[DD-RSH-CAM] 2H-WSe₂, Pd atom occupying a W lattice site: Pd–Se nearest-neighbour bond length for charge -2 = 2.41 Å, distance of the Pd atom from the lattice site, charge -2 = 0.65 Å